Calculated properties

formula  case  theory  remark  segregation energy relative to the film center (negative = favorable) [eV per Al]
vacuum-separated ZrO2 (101) slab containing 6 cation planes and constructed from the tetragonal structure (space group P42/nmc)  indexed on a 3.6 × 3.6 × 5.2 Å cell, bare, doped with 1 Al for Zr and 1 F for O per 45 Å² cell, dopants in the outermost cation layer  one-shot HSE06 on r²SCAN+rVV10 orbitals and geometries  the same calculation in r2SCAN+rVV10 missed its lab check  -1.067